Calculations on LuZn12 (I4/mmm) with DFT-r2SCAN yield an occupation n_5d per Lu atom of 3.3, an occupied Lu 5d band center relative to the Fermi level of -2.38 eV, an occupation n_4f per Lu atom of 14, an occupied Lu 4f band center relative to the Fermi level of -5.29 eV, an occupation n_3d per Zn atom of 10 and an occupied Zn 3d band center relative to the Fermi level of -7.89 eV.